Calculated properties

With transition-state theory on HSE06-D3(BJ)//r2SCAN+rVV10, we obtain for the reaction [C6H6N]* + Hf(NO3)4 → NO3* + [C6H6N]Hf(NO3)3 at a full inhibitor layer of aniline (bound by aniline + OH* → C6H6N* + H2O; 4.2 per nm²) on a-HfO2 (6.7 OH/nm²) (1.19 nm² supercell, gas pressure 10 Pa) (remark: not checked against measurements; from a constrained structure, not a true saddle; one patch of a glass that a learned potential made; the true top may be higher; with estimated vibrations) a log10 of the rate constant of the reaction from the adsorbed state in s⁻¹ (250 °C) of -6.4, a log10 of the reverse rate constant in s⁻¹ (250 °C) of -6.0 and a log10 of the reaction probability per collision (250 °C) of -20.1.

With transition-state theory on optB88-vdW//r2SCAN+rVV10, we obtain for the reaction [C5H14NSi]* + TiBr4 → Br* + [C5H14NSi]TiBr3* at a full inhibitor layer of (dimethylamino)trimethylsilane (bound by SiMe3(NMe2) → SiC5H14N* + ½ H2; 1.9 per nm²) on Ru(0001) (clean surface) (1.57 nm² supercell, gas pressure 10 Pa) (remark: not checked against measurements; from a constrained structure, not a true saddle; the adsorbed precursor is ionized, so this holds only at about one per cell; the rate leaves out the wait in a deeper state, so may be far too fast; the top may be a constrained point on the way into the layer; with estimated vibrations) a log10 of the rate constant of the reaction from the adsorbed state in s⁻¹ (400 °C) of 11.6.